First-principles data

Q: What does DFT (PBEsol) give for ordered Sn₀.₂Si₀.₈C (I4̄, no. 82)?
A: The static dielectric constant is 11.4.

Q: What does DFT-LDA give for LiO₄Cl (I4̄2m, no. 121)?
A: The static dielectric constant is 5.5.

Q: What does r2SCAN+D3(BJ)-ATM give for WZnCdMgO₆ (R3, no. 146)?
A: The static dielectric constant is 22.7.

Q: What does DFT (PBEsol) give for SnInAgS₄ (I4̄, no. 82) (remark: doubtful)?
A: The static dielectric constant is 10.7.

Q: What does r2SCAN+D4 give for ThNa₂Rb₂O₄ (C2/m, no. 12)?
A: The static dielectric constant is 9.5.

Q: What does r2SCAN meta-GGA give for AgLi2PS4 (I-42m)?
A: The static dielectric constant is 7.4.

Q: What does r2SCAN meta-GGA give for lithium hexafluoroarsenate (LiAsF₆) (C2/m, no. 12)?
A: The static dielectric constant is 5.0.

Q: What does DFT (PBEsol) give for AgNaF₂ (P2₁/m, no. 11) (remark: doubtful)?
A: The static dielectric constant is 10.8.